{"formula": "gas-phase dissociation GeMe2(OMe)2 → GeMe2(OMe) + OCH3", "xc": "CCSD(T)//ωB97X-D3(BJ)", "remark": "not checked against measurements", "dissociation energy at 0 K [eV]": 4.19}
{"formula": "cubic Y2O3", "sg": "Ia-3", "case": "Co on Y's site, in its lowest form at each charge", "xc": "DFT (r2SCAN)", "remark": "not checked against measurements", "V_rel (q = 0) [Å3]": -12.2}
{"formula": "Si(111), with one H on each top Si atom", "case": "etch step (*Si)3SiBr + H2O(g) → (*Si)2SiBr(OH) + *SiH (H2O breaking the Si-Si back bond), 1.15 nm² cell", "xc": "r²SCAN+rVV10", "remark": "not checked against measurements", "binding energy of the reactant to the surface (negative if bound) [eV]": -0.18, "reaction energy ΔEr (product relative to isolated reactants) [eV]": 0.15}
{"formula": "interface model of monoclinic HfO2(001) on a-SiO2", "case": "O vacancy (charge +2; 0.6 Å into the amorphous SiO2 from the interface; nearest its centre are Hf at 2.1 Å, O at 2.2 Å and O at 2.4 Å) in a stack", "xc": "PBEsol on HSE06 geometries", "remark": "atoms' shifts narrowly missed their lab check; one small model of the interface", "defect-induced Hf 4f core-level binding-energy shift without final-state effects, for an individual atom 2.1 Å from the defect centre [eV]": 0.92, "defect-induced O 1s core-level binding-energy shift without final-state effects, for an individual atom 2.2 Å from the defect centre [eV]": 1.15, "defect-induced O 1s BE shift without final-state effects (one atom 2.4 Å from the defect center, lower signed value of the 2 site types there) [eV]": 0.82, "defect-induced ΔEB(O 1s) (initial state, one atom 2.4 Å from the defect center, higher of 2 distinct values there) [eV]": 1.49, "defect-induced Si 2p core-level binding-energy shift without final-state effects, for an individual atom 2.6 Å from the defect centre [eV]": 1.27, "defect-induced O 1s core-level binding-energy shift without final-state effects, for an individual atom 2.7 Å from the defect centre [eV]": 0.73}
{"formula": "Si-terminated ZrSi2(021) with one Zr atom 4.6 Å below the surface replaced by Sc", "case": "in the c < a < b setting", "xc": "RPBE on rescaled rev-vdW-DF2 geometries", "remark": "the same calculation in rev-vdW-DF2 missed its lab check on pure metals", "E_sub (Sc replacing Zr, solid Sc and Zr as references) [eV]": 0.43}
{"formula": "a-In–Ga–Zn–O with cation ratio In:Ga:Zn = 2:1:3", "case": "In atom (neighbours O at 2.18, 2.22, 2.22, 2.25 and 2.44 Å; H at 1.79 Å; nearest metal Zn at 3.00 Å; 1.79 Å from the defect) at an O vacancy holding one H (charge -1; as H on metal; the missing O was bonded to 3 In; nearest metals In at 2.1 Å, In at 2.6 Å, In at 2.6 Å, Ga at 2.6 Å and Ga at 3.1 Å)", "xc": "HSE06 ΔSCF on r²SCAN geometries", "remark": "not checked against measurements; a learned potential made the glass; the structure isn't a minimum in HSE06; it may ionize in a larger cell; metals trap two of the electrons, and in HSE06 such forms are almost never as stable as charge +1; without the cell's charged background, about 0.2 eV higher per unit of positive charge", "In 3d chemical shift in binding energy, referenced to the average of all In sites in the defect-free film [eV]": 0.06}
{"formula": "Cu diffusion along the Σ19 (331)[1-10] symmetric tilt grain boundary in fcc Al", "xc": "DFT (PBEsol)", "remark": "the same calculation in r2SCAN missed its lab check", "migration barrier of the Cu_Al–V_Al complex in the [1-10] direction [eV]": 0.56, "migration barrier of the Cu_Al–V_Al complex in the [11-6] direction [eV]": 0.90, "Em^[1-10] (Cu interstitial/interstitialcy) [eV]": 0.18, "Em^[11-6] (Cu interstitial/interstitialcy) [eV]": 1.24}
{"formula": "HfO2(001) (monoclinic, fluorinated, bridging F: 7.6 nm⁻²)", "case": "surface Hf atom (bonded to 4 O and 2 F, and to N of the adsorbate; 1.0 Å below the adsorbate-free surface's top heavy atom) beside intact adsorbed HNMe2, adsorption density 0.95 nm⁻²", "xc": "HSE06 ΔSCF on r²SCAN+rVV10 geometries", "remark": "its lab check passed, but had no case like this; one of several forms of this termination; the surface is metastable, as it has a lower form; less sure for a transition metal in a compound", "XPS chemical shift of Hf 4f7/2 from the substrate component [eV]": -0.02}
{"formula": "wurtzite GaN", "sg": "P63mc", "case": "As on N's site next to Mn on Ga's site, charge 0, spin 2, about C3v symmetry, nucleus: N with 3 Ga at 1.92 to 1.93 Å and 1 Mn at 1.99 Å, 1.99 Å from the atom with the most spin, mean of 3 alike", "xc": "PBEsol on HSE06 geometries", "¹⁴N isotropic hyperfine coupling constant [MHz]": 0.62, "nitrogen-14 anisotropic hyperfine parameter (A∥ − a)/2 [MHz]": -0.23, "¹⁴N NQCC [MHz]": -1.07, "net unpaired spin inside the atomic Voronoi polyhedron [electrons]": 0.087}
{"formula": "α-cristobalite SiO2(101) with a single-silanol density of 4.9 nm⁻²", "case": "band of the bend of OH bonded to Si (the lower in wavenumber of 2 such; 2 modes per cell) at the reacting site before the step Ta-O-H* + HfCl4 → Ta-O-HfCl3* + HCl (earlier: TaCl5 binds at O-H and loses Cl as HCl, then H2O replaces the grafted group's Cl with OH, releasing HCl (four times)), slab model with a cell area of 1.6 nm²", "xc": "DFT (PBEsol)", "remark": "not checked against measurements; rough, from few k-points", "integrated IR absorption intensity per cell, summed over both in-plane polarisations [km/mol]": 210}
{"formula": "interstitial O at the coincidence interface of tetragonal MoSi2(110) with O-terminated α-quartz SiO2(0001)", "case": "areal solute density 1/1.59 nm⁻², commensurate 9:7 surface cells, θ = 19°, ε(SiO2) = 4.4%, 4%", "xc": "DFT (r2SCAN)", "remark": "this method missed its lab check; an idealized interface, with no sites tried inside the SiO2; the partner has distorted; the fracture surfaces are metastable; the conductor would break within itself first; the bare oxygen-rich face may have a lower form", "Rice-Wang strengthening energy per solute atom (positive = strengthening, negative = embrittling), solute remaining on the MoSi2 surface [eV]": 0.15, "segregation-induced change in W_sep per unit area (solute staying on the MoSi2 fracture surface) [J/m2]": 0.02}
{"formula": "theta-alumina", "case": "magnesium-fluorine pair (Mg_{Al}–F_{O}), charge +1, spin 1/2, on the O site with 3 Al at a mean 1.83 Å and the Al site with 6 O at a mean 1.93 Å, about C1 symmetry, nucleus: Al with 6 O at 1.87 to 1.98 Å, 1.98 Å from the atom with the most spin", "xc": "r²SCAN on HSE06 geometries", "remark": "HSE06, which gave the structure, may spread the hole too far", "²⁷Al nuclear quadrupole coupling constant (NQCC) [MHz]": 3.65, "net unpaired spin inside the atomic Voronoi polyhedron [electrons]": -0.006}